Simulation summary

amorphous Ti₃₇Al₂₇C₃₆ with one added Mg atom, initially placed in the largest voids and relaxed, averaged over sites
functional: PBEsol on r2SCAN geometries
remark: not checked against measurements; a learned potential made the glass
solution energy (against bulk Mg): 0.62 eV

germanium (space group Fd-3m) substitutionally doped with gallium to 8.1×10²⁰ atoms/cm³ (1.85 atomic percent), non-SOC calculation, ordered array of neutral impurities, host at its undoped r2SCAN lattice constants, conduction band edge defined at L
functional: HSE06 on r2SCAN geometries
remark: this method missed its lab check
rise of the absorption edge (undoped host with as many holes in jellium): 0.656 eV
optical effective mass (undoped host with as many holes in jellium): 0.293 m_e
unscreened plasma energy (undoped host with as many holes in jellium): 1.95 eV

amorphous InGaZnO4 of low density (4.75 g/cm³), Zn atom (with a share of the trapped electrons; neighbours O at 1.92, 2.09 and 2.09 Å; nearest metal Zn at 2.32 Å; 2.51 Å from the defect) at interstitial H (charge -1; as a hydroxyl; nearest metals Zn at 2.4 Å, Zn at 2.4 Å, Zn at 2.5 Å, Zn at 2.5 Å and Ga at 2.6 Å)
functional: r2SCAN ΔSCF
remark: not checked against measurements; a learned potential made the glass; it may ionize in a larger cell; metals trap two of the electrons, and in HSE06 such forms are almost never as stable as charge +1; without the cell's charged background, about 0.2 eV higher per unit of positive charge
core-level Zn 2p binding-energy shift (relative to its element's mean in the defect-free film): -0.43 eV

m-ZrO₂ (-111) slab in vacuum (P21/c, 2 cation layers), H₂O coverage of 4 per 44 Å² on each side
functional: r2SCAN+rVV10
remark: not checked against measurements
energy relative to the bulk monoclinic (P21/c) phase and free H2O at 0 K: -275.2 meV per cation

amorphous ZrO2 on amorphous SiO2, O atom (bonded to 1 Si at 1.59 Å and 1 Zr at 2.07 Å with an angle of 127°; 0.5 Å into the amorphous ZrO2 from the interface) in a stack
functional: hybrid DFT (HSE06)
remark: one small model of the interface
intrinsic-atomic-orbital (IAO) charge of O (ground state): -0.91 e

gas-phase dissociative electron attachment e⁻ + GeCl(OMe) → GeCl⁻ + OCH3
functional: CCSD(T)//ωB97X-D3(BJ)
remark: not checked against measurements
thermochemical threshold energy at 0 K: 2.70 eV

otherwise clean Si (001)-2×1 surface with −1.5% in-plane lattice strain, reaction H* + H* → H2(g) (recombinative desorption) at the two atoms of one dimer (Si-H and Si-H), 2.29 nm² surface cell
functional: r2SCAN+rVV10
remark: this method missed its lab check on barriers
activation barrier: 2.46 eV
reverse barrier (from the adsorbed products): 0.47 eV

α-cristobalite SiO2(101) with 4.9 single silanols per nm², Cl atom (in BCl2; bonded to B; one of 2 alike) of the adsorbed product of the step O-H* + BCl3 → O-BCl2* + HCl, coverage 0.61 per nm²
functional: r2SCAN+rVV10
remark: the product may have lower forms
bond length Cl-B: 1.75 Å
height above the adsorbate-free surface's top heavy atom: 1.4 Å

TiN [Fm-3m], Fe migration by the vacancy mechanism, on Ti's site, paired with a vacancy of Ti, rich limits set by the pure elements or spontaneous vacancies, ignoring other compounds
functional: DFT (r2SCAN)
remark: this method missed its lab check; diffusion in real samples may be far faster
activation energy of diffusion with equilibrium vacancies (Ti-rich): 5.39 eV
activation energy of diffusion with equilibrium vacancies (N-rich): 3.18 eV

reaction of H₃PO₄ with the hafnium silicate model compound HfF₃-OSi(OH)₃ to break the Hf–O bond under aqueous conditions, with 3 extra explicit water molecules and 1 M etchant, route where the new group first attaches to the metal
functional: PBE0-D3(BJ)/SMD//B3LYP-D4
remark: this method missed its lab check; in ωB97M-V/SMD it lies below a neighboring minimum, so is no barrier from that side; includes the metal's uptake of water; the metal may hold too few waters; forms with a further bridge, which can be much lower, were left out
Gibbs energy of the second transition state relative to the separated reactants (H transfer, 25 °C): -46.7 kJ/mol

a-In-Ga-O (cation ratio In:Ga = 1:1), Ga atom (bonded to 4 O at 1.86 to 1.90 Å), quenched, defect-free, sample ID 2
functional: r2SCAN with semicore states
remark: such values missed their lab check; a learned potential made the glass
quadrupole coupling C_Q of ⁷¹Ga: -11.2 MHz

a-Ga-Zn-O (cation ratio Ga:Zn = 1:5), Zn atom (neighbours O at 1.92, 1.95 and 1.96 Å; nearest metal Zn at 2.53 Å; 2.18 Å from the defect) with the most spin in its sphere at an O vacancy (charge +1; the missing O was bonded to 5 Zn; nearest metals Zn at 2.2 Å, Zn at 2.2 Å, Zn at 2.3 Å, Zn at 2.4 Å and Zn at 2.7 Å)
functional: DFT (r2SCAN)
remark: a learned potential made the glass; it may ionize in a larger cell; this form is never the stable one in HSE06
net s spin on the atom (in its PAW sphere): 0.050 electrons
net p spin on the atom (in its PAW sphere): 0.047 electrons
net d spin on the atom (in its PAW sphere): 0.009 electrons

monoclinic P21/c HfO₂, epitaxially strained to the (101) plane of the polar phase at +1% biaxial strain, in its own lowest-energy orientation
functional: r2SCAN+rVV10
remark: the monoclinic phase is strongly distorted
monoclinic angle: 93.0 degrees
volume per cation site: 35.83 Å³
mean in-plane stress (positive if tensile): 3.4 GPa

homogeneous gas reaction SiHCl₃ + SiH₃ → SiHCl₂ + SiH₃Cl (abstraction route)
functional: r2SCAN-D4//ωB97X-D3(BJ)
reaction enthalpy at 298 K: 6.3 kJ/mol

cyclo[C(CH₂CH₃)(SiCl₃)CHCHCHCH]* on Ru/Si-terminated CsCl-type RuSi(110)
functional: optB88-vdW//rev-vdW-DF2
remark: the same calculation in rev-vdW-DF2 missed its lab check
adsorption energy (negative if bound): -0.92 eV
formation energy (against CH4(g), SiH4(g), HCl(g) and H2(g)): 3.59 eV

N penetration into stepped Mo(321), θ_N = 1.8 atoms/nm², lowest surface minimum → lowest subsurface minimum ≤ 2.15 Å deep
functional: rev-vdW-DF2
overall barrier (without zero-point energy): 2.34 eV
zero-point correction to the barrier: 0 eV
rate prefactor (300 °C): 5.2e+12 s⁻¹

aqueous cleavage of the Si-O bond of Si(CH2SiH3)(OH)2-OSiH3 (a cluster model of a low-k film or a silane's monolayer) by F⁻, explicit solvation by 3 further H2O, 1 mol dm⁻³ etchant, by an associative mechanism
functional: ωB97M-V/SMD//B3LYP-D4
remark: this method missed its lab check
Gibbs energy barrier at 25 °C (largest rise from the reactants or any minimum reached first): 64.9 kJ/mol
log10 of the Eyring rate per bond in s⁻¹ (25 °C, 1 mol/L of etchant): 1.4
log10 of the second-order Eyring rate constant per bond in L mol⁻¹ s⁻¹ (25 °C, dilute limit): 1.4

hexagonal ZnO (P63mc) with Ge substituting for 2.78% of the Zn atoms (1.2×10²¹ cm⁻³), periodic charge-neutral doping, pristine r2SCAN lattice constants, SOC not included
functional: DFT (r2SCAN)
remark: not checked against measurements
Fermi level above the conduction band edge (undoped host with as many electrons in rigid bands): 1.677 eV
density of states at the Fermi level (undoped host with as many electrons in rigid bands): 3.1e+21 per eV per cm³

interstitial O₂ in amorphous Ga-Zn-O (Ga:Zn = 2:1), cavity-adjacent position occupied in the 0 charge state by spin-triplet O₂, both O atoms uncoordinated by metal
functional: hybrid DFT (HSE06)
remark: a learned potential made the glass; not checked against measurements, and a related check on crystals missed; one site in one model
effective correlation energy U: 0.41 eV

the reaction CH2CCH* → CH2C* + CH* on Al/Rh-terminated RhAl(110)
functional: harmonic transition-state theory on RPBE//rev-vdW-DF2
log10 of the forward rate constant in s⁻¹ (200 °C): -5.5
log10 of the forward rate constant in s⁻¹ (300 °C): -2.3
log10 of the forward rate constant in s⁻¹ (400 °C): 0.0
log10 of the backward rate constant in s⁻¹ (300 °C, per site at unit coverages): 7.9

a-In-Zn-O (cation ratio In:Zn = 1:1), Zn atom (bonded to 4 O at 1.91 to 2.10 Å), quenched, defect-free, sample ID 2
functional: HSE06 on r2SCAN geometries
remark: such values missed their lab check; a learned potential made the glass
quadrupole coupling C_Q of ⁶⁷Zn: -22.7 MHz

one Kr atom on free-standing graphene with a six-atom hole (one ring)
functional: r2SCAN+rVV10
zero-point correction to the energy relative to the free gas (at the transition state for passing through): 0.013 eV

amorphous WO3 with 4.1 OH per nm² (a model of tungsten's native oxide), reaction Hf(MeCp)2Me2 → Hf(MeCp)2Me* + Me* (Hf(MeCp)2Me2 = dimethylbis(methylcyclopentadienyl)hafnium), 1.46 nm² cell
functional: HSE06-D3(BJ)//r2SCAN+rVV10
remark: not checked against measurements; one patch of a glass that a learned potential made
reaction energy (from the separated reactants to the adsorbed products): -1.37 eV

zincblende AlN with 41.7% In cation substitution, stress-free, Al₂₈In₂₀N₄₈ SQS supercell, one configuration
functional: DFT (LDA)
remark: not checked against measurements
lattice constant a: 4.583 Å